Computed values

## lone antimony atom on a free-standing one-layer 1H-WS$_2$ membrane with a small pore of two neighbouring missing S columns
HSE06+rVV10 on r2SCAN+rVV10 geometries results
remark: the same calculation in r2SCAN+rVV10 missed its lab check
E$_{bind}$ at the most favourable binding site, free-atom reference, positive when bound: 3.58 eV
transition-state energy for penetration relative to the free atom: -0.17 eV
ΔE at the most stable site, relative to an adatom on the defect-free sheet: -3.30 eV
transition-state energy of through-layer migration, adatom on the pristine layer as reference: 0.11 eV

## bare Ru(0001) slab, reaction NiCp2 → C10H9Ni* + H* (by C-H scission; NiCp2 = bis(cyclopentadienyl)nickel), simulation cell cross-section 1.01 nm²
rev-vdW-DF2//r2SCAN+rVV10 results
remark: r2SCAN+rVV10 missed its lab check on barriers; crowded by its periodic images; the adsorbed molecule has a nearly broken bond
E$_{TS}$ − E$_{IS}$, with the adsorbed state as initial state (IS): 0.22 eV

## bare W(110), C atom (bonded to 3 H and C, and to W of the surface; one of 2 alike) of intact adsorbed acetylacetone (enol), coverage 0.88 per nm²
PBEsol ΔSCF on r2SCAN+rVV10 geometries results
remark: its lab check passed, but had no case like this
C 1s core-level binding energy relative to E$_F$ (calibrated against one experimental peak): 284.97 eV

## aqueous cleavage of the In-O bond of [In(OH)3-OSi(OH)3]⁻ (a cluster model of a silicate of In) by water, hydrolyzed in pure water, 3 more waters included explicitly
ωB97M-V/C-PCM//B3LYP-D4 results
remark: this method missed its lab check; includes the metal's uptake of water; the metal may hold too few waters; forms with a further bridge, which can be much lower, were left out
free energy of the pre-reaction complex with respect to the isolated reactants at 25 °C: -11.5 kJ/mol
ΔG$_{TS}$ relative to the free reactants for In–O bond scission at 25 °C: 10.4 kJ/mol
product-complex free energy at 25 °C, referenced to the free reactants: 7.3 kJ/mol

## isolated neutral Mo–Sn atom pair, ΔE = E$_{pair}$ − ΣE_atom, lowest electronic state identified
scalar-relativistic Hartree-Fock results
remark: not checked against measurements
E$_{int}$ at R = 2.4 Å: 0.702 eV

## aqueous conversion of [VOCl(OH)(H2O)2] (distorted trigonal bipyramidal, doublet) to [VOCl(OH)(H2O)3] (octahedral, doublet), atom balance closed with H2O(liq)
ωB97M-V/SMD//B3LYP-D4 with no outer waters results
remark: not checked against measurements
standard Gibbs free energy change at 25 °C: 11.7 kJ/mol

## surface reaction Mo(OH)Cl$_4$_ads → MoOCl$_4$_ads + H_ads on single-crystal Mo(321)
harmonic transition-state theory on rev-vdW-DF2 results
remark: this method missed its lab check on barriers
log10 of the forward rate coefficient in s⁻¹ at 200 °C: 6.6
log10 of the forward rate coefficient in s⁻¹ at 300 °C: 7.8
log10 of the forward rate coefficient in s⁻¹ at 400 °C: 8.7
log10 of the reverse rate constant in s⁻¹ at 300 °C, per site at unit coverages: -2.6

## amorphous In-Ga-O with In:Ga = 1:2, O atom (bonded to 3 Ga at 1.82 to 2.03 Å), defect-free quenched configuration #1
r2SCAN with semicore states results
remark: such values missed their lab check; a learned potential made the glass
¹⁷O quadrupole coupling C_Q (eQV_zz/h): 5.21 MHz

## a-InGaZnO$_4$, O atom (bonded to 1 In, 2 Ga and 1 Zn; 3.11 Å from the defect) at an O vacancy (charge 0; the missing O was bonded to 3 In and 1 Ga; nearest metals In at 1.9 Å, In at 2.0 Å, In at 2.5 Å, Ga at 2.5 Å and Ga at 2.9 Å)
HSE06 on r2SCAN geometries results
remark: such values missed their lab check; a learned potential made the glass
¹⁷O quadrupole coupling C_Q (eQV_zz/h): -2.08 MHz

## gaseous Cu(nacnac)(CO), name: carbonyl(N,N'-dimethyl-2,4-pentanediiminato)copper
binary-encounter-Bethe (BEB) theory on Hartree-Fock orbitals with an ωB97M-V threshold results
remark: not checked against measurements; Hartree-Fock's electronic state may differ from DFT's
maximum total electron-impact ionization cross section: 25.6 Å²
E(σ$_{max}$) for electron-impact ionization: 86 eV

## Br* on clean TiN(100), at an adsorbate coverage of 0.86 per square nanometre
rev-vdW-DF2 results
shortest Br_ads–Ti_surf bond distance: 2.54 angstrom

## H-terminated Si(001)-(2×1), reaction BH3(g) + H* → BH2* + H2(g) (exchange with a surface group; the two bonds swap partners) at a surface Ge atom next to Si, periodic surface cell, 2.36 nm²
r2SCAN+rVV10 results
remark: not checked against measurements
reaction energy with both reactants and products at infinite separation: -0.14 eV